AgK2OI (P4/mmm) by HSE12s → calculated Eg (direct) 3.558 eV